[PBEsol on r2SCAN+rVV10 geometries] short-circuited capacitor of monoclinic P21/c Hf0.5Zr0.5O2 (001) between N-terminated TiN(111) electrodes, 8 cation planes thick, ordered alloy, clamped to the polar phase's lattice, twofold axis a along the polar phase's long axis, rock-salt TiN strained to fit the film, abrupt single-domain model (remark: the same calculation in HSE06 missed its lab check; an electrode reconstructed): (φn,top + φn,bottom)/2 = 1.64 eV, valence band offset to the electrode Fermi level, averaged over both interfaces = 2.13 eV